Computed values

| compound | space group | case | method | remark | change in the fault energy per 1% of sites (estimated for a dilute random solution) [mJ/m²] |
|---|---|---|---|---|---|
| Hf | P63/mmc | S on Hf's site at the I2 stacking fault on (0001) | DFT (r2SCAN) | this method missed its lab check; the defect leaves one of the sites that were tried; a lower structure may be missing | -57.5 |
| Pt | Fm-3m | Re on Pt's site at the coherent twin boundary on (111) | DFT (r2SCAN) | this method missed its lab check; the reference site may not be converged | -2.6 |